Task: estimate the r2SCAN result for silicon on the arsenic site (site 5 of 6) in triclinic Ga5BAs6 in No. 1 (1 in 24) (remark: doubtful).
Answer: energy of substitution 0.95 eV

Task: estimate the PBEsol result for cobalt on the platinum site (site 2 of 4) in monoclinic TiPt4Ni3Si8 in No. 6 (1 in 8).
Answer: energy of substitution 0.42 eV

Task: estimate the BEEF-vdW result for Zr substituting for Ti in Ti2Mo in I4/mmm (1 in 18).
Answer: energy of substitution 0.19 eV

Task: estimate the PBEsol result for tungsten on the hafnium site (site 2 of 2) in triclinic Hf3Ta4C7 in No. 2 (1 in 6).
Answer: energy of substitution 2.48 eV

Q: What does PBEsol give for aluminum at a substitutional site in body-centered cubic niobium metal (1 in 32)?
A: The energy of substitution is -0.78 eV.

Q: What does vdW-DF2 give for Zn substituting for In in Hf6In2S in Fm-3m (1 in 8)?
A: The energy of substitution is 0.40 eV.

Task: estimate the r2SCAN result for Pb substituting for Ga (site 1 of 3) in Sr2PtPd3Ga4 in P-4m2 (1 in 16).
Answer: energy of substitution 0.66 eV

Task: estimate the MS-B86bl result for aluminum on the platinum site in cubic RhPtSi in No. 216 (1 in 8) (remark: doubtful: it includes the strain energy of another functional's geometry).
Answer: energy of substitution 0.75 eV

Q: What does r2SCAN+rVV10 give for palladium at a substitutional site in fcc ruthenium metal (1 in 27)?
A: The energy of substitution is 0.23 eV.

Q: What does r2SCAN give for titanium on the zirconium site (site 2 of 3) in trigonal Zr2S3 in No. 163 (1 in 16)?
A: The energy of substitution is 0.42 eV.

Q: What does PET-MAD-S 1.6 (machine-learned potential) give for selenium on the phosphorus site (site 2 of 2) in orthorhombic MgP2 in No. 33 (1 in 16)?
A: The energy of substitution is 0.49 eV.

Task: estimate the r2SCAN result for iron on the cobalt site in tetragonal CaCoNiGe2 in No. 119 (1 in 5) (remark: doubtful).
Answer: energy of substitution 0.47 eV

Task: estimate the HSE06 result for selenium on the chlorine site (site 1 of 2) in rhombohedral KNa2YCl6 in No. 146 (1 in 18).
Answer: energy of substitution 2.97 eV

Q: What does r2SCAN give for lithium on the gallium site in rhombohedral Sr2RhGa in No. 160 (1 in 7)?
A: The energy of substitution is 1.30 eV.

Q: What does HSE06 give for fluorine on the oxygen site (site 2 of 2) in a sheet of molybdenum(VI) dichloride dioxide (1 in 8)?
A: The energy of substitution is -0.92 eV.

Q: What does HSE06 give for beryllium on the gold site in L12 AuCu3 in No. 221 (1 in 8)?
A: The energy of substitution is 0.80 eV.

Q: What does PET-OMAD-S+D3(BJ) (machine-learned potential) give for Cl substituting for Ga in Ga2Te5 in I4/m (1 in 8)?
A: The energy of substitution is 1.47 eV.

Q: What does HSE06 give for bismuth on the silicon site (site 2 of 4) in monoclinic SnSi4 in No. 15 (1 in 24) (remark: doubtful)?
A: The energy of substitution is 1.34 eV.

Q: What does PBEsol give for Zn substituting for Ga (site 3 of 4) in In3Ga4P5As2 in R3m (1 in 12) (remark: doubtful: it relaxed to a cell whose proportions differ from the given one's by over 8%)?
A: The energy of substitution is 0.52 eV.

Q: What does TM give for copper on the platinum site in hexagonal Y2PtSi3 in No. 191 (1 in 4)?
A: The energy of substitution is 1.57 eV.

Task: estimate the SCAN+rVV10 result for germanium on the bismuth site in trigonal sodium bismuthide in No. 165 (1 in 6) (remark: doubtful: it includes the strain energy of another functional's geometry).
Answer: energy of substitution 1.82 eV

Task: estimate the LDA result for tungsten on the niobium site in tetragonal HfNbMn2 in No. 123 (1 in 8) (remark: doubtful: it includes the strain energy of another functional's geometry).
Answer: energy of substitution -0.03 eV

Task: estimate the PBEsol result for sulfur on the nitrogen site (site 2 of 3) in rhombohedral Hf3Zr4N7 in No. 146 (1 in 14) (remark: doubtful).
Answer: energy of substitution 2.40 eV

Q: What does PBEsol give for Cr substituting for Ca in CaCu2O3 in Pmmn (1 in 8)?
A: The energy of substitution is 2.57 eV.

Task: estimate the LDA result for silicon on the phosphorus site (site 1 of 3) in monoclinic In8P3As2Sb3 in No. 8 (1 in 9) (remark: doubtful: it includes the strain energy of another functional's geometry).
Answer: energy of substitution 0.98 eV

Task: estimate the MACE-MPA-0 (machine-learned potential) result for molybdenum on the tin site in cubic Ta3Sn in No. 223 (1 in 8).
Answer: energy of substitution 0.63 eV

Task: estimate the PBEsol result for As substituting for Ge in Y4Ge2N in I4/mmm (1 in 10).
Answer: energy of substitution -0.65 eV

Task: estimate the r2SCAN result for selenium on the sulfur site in orthorhombic MgZn3STe3 in No. 38 (1 in 4).
Answer: energy of substitution -0.07 eV

Task: estimate the r2SCAN result for Zn substituting for Ga in AgCd2GaS2Se2 in Pm (1 in 4).
Answer: energy of substitution -0.18 eV

Q: What does HSE06 give for F substituting for O (next to 2 Pt) in Ca2PtO4 in Pbam (1 in 16)?
A: The energy of substitution is -0.74 eV.

Q: What does GAM give for Ag substituting for K in KCuBi2S4 in P21 (1 in 4) (remark: doubtful: it includes the strain energy of another functional's geometry)?
A: The energy of substitution is 2.60 eV.

Task: estimate the r2SCAN result for Ga substituting for Al (site 2 of 3) in InAl3P3As in P1 (1 in 12).
Answer: energy of substitution 0.43 eV